{"compound": "zinc-blende GaP", "space_group": "F-43m", "system": "Ga on P's site, net spin 1 μB at charge -1 and 0 μB at charge -2", "method": "HISS", "generalized coordinate change ΔQ, charge states -1/-2 [amu^½ Å]": 2.14, "peak atomic displacement for the -1/-2 charge-state pair [Å]": 0.12}
{"compound": "wurtzite AlN", "system": "O_i center, μ_tot(q = -1) = 1 μB, μ_tot(q = -2) = 0 μB, q = -1 in a metastable atomic configuration", "method": "HISS", "remark": "one charge is never the lowest (negative U)", "generalized coordinate change ΔQ, charge states -1/-2 [amu^½ Å]": 2.53, "peak atomic displacement for the -1/-2 charge-state pair [Å]": 0.38}
{"compound": "hexagonal La2O3", "space_group": "P-3m1", "system": "Fe_La center, spin-polarized, total moment 5 μB at charge state +4 and 4 μB at charge state +3", "method": "HISS", "remark": "the same atoms are lower as another defect; may be a broken-symmetry spin state", "generalized coordinate change ΔQ, charge states +4/+3 [amu^½ Å]": 3.05, "peak atomic displacement for the +4/+3 charge-state pair [Å]": 0.38}
{"compound": "α-Al2O3", "space_group": "R-3c", "system": "Ni_Al center, spin-polarized, total moment 2 μB at charge state -1 and 1 μB at charge state -2", "method": "HISS", "generalized coordinate change ΔQ, charge states -1/-2 [amu^½ Å]": 2.51, "peak atomic displacement for the -1/-2 charge-state pair [Å]": 0.27}
{"compound": "beta-Ga2O3", "space_group": "C2/m", "system": "Na on Ga's site, on the Ga site with 6 O neighbours at a mean 2.00 Å, net spin 2 μB at charge +2 and 1 μB at charge +1", "method": "HSE06", "generalized coordinate change ΔQ, charge states +2/+1 [amu^½ Å]": 2.43, "peak atomic displacement for the +2/+1 charge-state pair [Å]": 0.24}
{"compound": "oxygen vacancy (V_O) close to the interface between amorphous La2O3 and amorphous SiO2", "system": "distance to interface 1 = 3.3 Å, in a-SiO2, Si coordination number 2", "method": "HSE06", "remark": "one site in one model; not converged with the cell's size; this method missed its lab check; includes rebonding", "offset ΔQ of the potential energy minima in the configuration coordinate diagram, 0/-2 [amu^½ Å]": 16.4}
{"compound": "alpha-quartz SiO2", "space_group": "P3221", "system": "Cu_i–B_Si center, spin-polarized, total moment 0 μB at charge state 0 and 1 μB at charge state -1", "method": "r2SCAN", "remark": "one charge is never the lowest (negative U)", "generalized coordinate change ΔQ, charge states 0/-1 [amu^½ Å]": 5.56, "peak atomic displacement for the 0/-1 charge-state pair [Å]": 0.53}
{"compound": "interstitial O near the a-Al2O3/a-InGaZnO4 interface", "system": "4.4 Å from interface 1 in a-InGaZnO4, bonded to 2 O for q = +2 and to 2 Ga + 1 Zn for q = -2", "method": "HSE06", "remark": "one site in one model; a metastable level; includes a wider rearrangement of the stack; its depth differs with its charge; this method missed its lab check; includes rebonding", "offset ΔQ of the potential energy minima in the configuration coordinate diagram, +2/+1 [amu^½ Å]": 26.1}
{"compound": "N vacancy close to the GaN(1-100)/Si3N4 interface", "system": "distance to interface 2 = 3.5 Å, in a-Si3N4, Si coordination number 3", "method": "HSE06", "remark": "one site in one model; the defect moves or rebonds away from this site; this method missed its lab check; includes rebonding", "offset ΔQ of the potential energy minima in the configuration coordinate diagram, +1/-1 [amu^½ Å]": 11.2}
{"compound": "m-ZrO2", "system": "Au_Zr center, spin-polarized, total moment 1 μB at charge state -4 and 0 μB at charge state -5", "method": "HSE06", "remark": "it has rearranged away from the named sites; one charge is never the lowest (negative U); an unsure charge correction", "generalized coordinate change ΔQ, charge states -4/-5 [amu^½ Å]": 4.87, "peak atomic displacement for the -4/-5 charge-state pair [Å]": 0.43}
{"compound": "ZnGaInO4", "space_group": "P2/m", "system": "Zn_Ga–Mg_Zn center, cation-ordered cell, M = 1 μB at charge 0, M = 0 μB at charge -1", "method": "DD-r2SCAN", "generalized coordinate change ΔQ, charge states 0/-1 [amu^½ Å]": 2.87, "peak atomic displacement for the 0/-1 charge-state pair [Å]": 0.16}
{"compound": "wurtzite GaN", "space_group": "P63mc", "system": "Mg on Ga's site next to a vacancy of Ga, net spin 1 μB at charge +1 and 0 μB at charge 0", "method": "HISS", "generalized coordinate change ΔQ, charge states +1/0 [amu^½ Å]": 1.89, "peak atomic displacement for the +1/0 charge-state pair [Å]": 0.12}
{"compound": "monoclinic HfO2", "space_group": "P21/c", "system": "Si_Hf–Nb_Hf center, μ_tot(q = 0) = 1 μB, μ_tot(q = -1) = 2 μB, q = -1 in a metastable atomic configuration", "method": "HSE06", "generalized coordinate change ΔQ, charge states 0/-1 [amu^½ Å]": 1.51, "peak atomic displacement for the 0/-1 charge-state pair [Å]": 0.14}
{"compound": "missing arsenic atom near the interface of In0.5Al0.5As coherently grown on In0.5Ga0.5As(001)", "system": "In0.5Ga0.5As side of interface 1, d = 3.7 Å, NN = 2 Ga + 2 In", "method": "HSE06", "remark": "one site in one model; one charge is only metastable; this method missed its lab check; includes rebonding", "offset ΔQ of the potential energy minima in the configuration coordinate diagram, +3/+1 [amu^½ Å]": 18.1}
{"compound": "4H-SiC", "space_group": "P63mc", "system": "V_C–Ge_Si center, hexagonal (h) Si site and quasicubic (k) C site, spin moment 0 μB (q = 0) and 1 μB (q = -1), metastable at q = -1", "method": "HSE06", "generalized coordinate change ΔQ, charge states 0/-1 [amu^½ Å]": 1.87, "peak atomic displacement for the 0/-1 charge-state pair [Å]": 0.13}
{"compound": "C", "space_group": "Fd-3m", "system": "Co_C center, spin-polarized, total moment 0 μB at charge state +1 and 1 μB at charge state 0", "method": "DD-r2SCAN", "generalized coordinate change ΔQ, charge states +1/0 [amu^½ Å]": 0.97, "peak atomic displacement for the +1/0 charge-state pair [Å]": 0.10}
{"compound": "ordered Hf0.5Zr0.5O2", "space_group": "Pc", "system": "H_i–Al_Zr center, μ_tot(q = -1) = 1 μB, μ_tot(q = -2) = 0 μB, q = -1 in a metastable atomic configuration", "method": "HISS", "remark": "one charge is never the lowest (negative U)", "generalized coordinate change ΔQ, charge states -1/-2 [amu^½ Å]": 4.93, "peak atomic displacement for the -1/-2 charge-state pair [Å]": 0.54}
{"compound": "periclase (MgO)", "system": "O_i center, spin-polarized, total moment 0 μB at charge state 0 and 1 μB at charge state -1", "method": "HISS", "remark": "one charge is never the lowest (negative U)", "generalized coordinate change ΔQ, charge states 0/-1 [amu^½ Å]": 1.93, "peak atomic displacement for the 0/-1 charge-state pair [Å]": 0.24}
{"compound": "interstitial Ga near the a-HfO2/a-In3GaZn2O8 interface", "system": "3.5 Å into the amorphous HfO2 from interface 1, bonded to 5 O at charge +3, bonded to 1 Hf + 3 O at charge +1", "method": "HSE06", "remark": "one site in one model; one charge is only metastable; not converged with the cell's size; this method missed its lab check; includes rebonding", "offset ΔQ of the potential energy minima in the configuration coordinate diagram, +3/+1 [amu^½ Å]": 14.0}
{"compound": "Si-I", "system": "Te_Si–Sn_Si center, spin-polarized, total moment 1 μB at charge state +1 and 0 μB at charge state 0", "method": "HISS", "remark": "depends on the cell's size", "generalized coordinate change ΔQ, charge states +1/0 [amu^½ Å]": 0.31, "peak atomic displacement for the +1/0 charge-state pair [Å]": 0.02}
{"compound": "substitutional In on the P site near the In-terminated InP(001) surface covered with Al2O3", "system": "7.8 Å into the InP from interface 2, the lower cation-terminated (001) face of InP against Al2O3, at a site bonded to 4 In", "method": "HSE06", "remark": "one site in one model; includes a wider rearrangement of the stack; its depth differs with its charge; this method missed its lab check; includes rebonding", "offset ΔQ of the potential energy minima in the configuration coordinate diagram, +4/+2 [amu^½ Å]": 17.7}
{"compound": "bixbyite In2O3", "system": "N_O center, spin-polarized, total moment 1 μB at charge state 0 and 0 μB at charge state -1", "method": "HSE06", "generalized coordinate change ΔQ, charge states 0/-1 [amu^½ Å]": 2.59, "peak atomic displacement for the 0/-1 charge-state pair [Å]": 0.21}
{"compound": "interstitial oxygen near the interface between HfO2 and Ge(001)", "system": "0.5 Å into the Ge from interface 1, the upper (001) face of Ge against HfO2, bonded to 2 Ge at charge +2, bonded to 1 Ge + 1 Hf at charge -2", "method": "HSE06", "remark": "one site in one model; one charge is only metastable; includes a wider rearrangement of the stack; the defect moves or rebonds away from this site; not converged with the cell's size; its depth differs with its charge; this method missed its lab check; includes rebonding", "offset ΔQ of the potential energy minima in the configuration coordinate diagram, 0/-1 [amu^½ Å]": 29.6}